Formula; Symmetry; Case; Method; Remark; Surface energy γ [J/m²]; observed
(110)-oriented Fe2Co surface; Cmme; 4.6 Å thick film; PET-OMat-S (machine-learned potential); -; 2.57; -
(001)-oriented C11b NbSi2 surface; -; 16.4 Å thick film; MACE-MPA-0 (machine-learned potential); -; 1.92; -
(110)-oriented B2 CsI surface; -; 15.9 Å thick film; PBE+D3(BJ); doubtful: it includes the strain energy of another functional's geometry; 0.20; -
(001)-oriented tetragonal WSi2 surface; I4/mmm; 15.6 Å thick film; DFT-LDA; doubtful: it includes the strain energy of another functional's geometry; 2.86; -
(11-20)-oriented KCaCO3F surface; P-6m2; 10.2 Å thick film; DFT (PBEsol); -; 0.45; -
AgAl; I41/amd; (001) surface, 8.4 Å film; PET-OMat-S (machine-learned potential); -; 0.92; -
(111)-oriented α-Al surface; -; 7.0 Å thick film; DFT (PBEsol); -; 0.93; Al (Fm-3m): mean surface energy 0.98 J/m² (crystal-vapor)
(100)-oriented ZrSiO4 surface; I-4m2; 5.6 Å thick film; SevenNet-0 (machine-learned potential); -; 0.42; -
In2AsSb; R-3m; (11-20) surface, 4.1 Å film; MACE-MPA-0 (machine-learned potential); -; 0.29; -
(110)-oriented Li2ZnGe surface; F-43m; 4.3 Å thick film; DFT (PBEsol); -; 0.68; -
(111)-oriented Rb2SbBr6 surface; Fm-3m; 18.4 Å thick film; DFT (PBEsol); -; 0.06; -
(001)-oriented PdNiGeSi surface; P21/m; 12.0 Å thick film; DFT (PBE); doubtful: it includes the strain energy of another functional's geometry; 1.17; -
(100)-oriented YScN2 surface; P4/nmm; 6.7 Å thick film; r2SCAN meta-GGA; -; 2.28; -
(11-20)-oriented MgHgZn2S4 surface; P3m1; 7.8 Å thick film; DFT (PBEsol); -; 0.39; -
(110)-oriented SnS2 surface; I-42d; 13.0 Å thick film; DFT (PBE); -; 0.49; -
(100)-oriented ordered Mg0.25Zn0.75S surface; Pmn21; 3.8 Å thick film; PBE+D3(BJ); doubtful: it includes the strain energy of another functional's geometry; 0.68; -
(100)-oriented AgCu2Sn surface; P21/m; 10.0 Å thick film; DFT (PBEsol); doubtful: it includes the strain energy of another functional's geometry; 0.91; -
(110)-oriented ordered In0.5Ga0.5N surface; I-42d; 6.8 Å thick film; DFT (PBE); -; 1.42; -
(001)-oriented fcc Fe surface; -; 3.5 Å thick film; MEAM (force field); not the ground state; 2.30; Fe (γ, Fm-3m): mean surface energy 2.15 J/m² (high temperature, near melting point)
(010)-oriented Ta2S5 surface; Pmmn; 7.3 Å thick film; DFT (PBEsol); -; 0.61; -
moganite (SiO2); -; (001) slab, 3.4 Å thick film; r2SCAN meta-GGA; -; 0.99; SiO2 (amorphous): mean surface energy 0.27 J/m² (surface enthalpy)
(100)-oriented ordered InP0.6As0.4 surface; Imm2; 4.3 Å thick film; PET-OMat-S (machine-learned potential); -; 0.42; -
(100)-oriented SrCa2F6 surface; I4/mmm; 5.9 Å thick film; DFT (PBEsol); -; 0.64; -
(110)-oriented γ-TiAl surface; P4/mmm; 5.9 Å thick film; EAM (force field); -; 1.17; -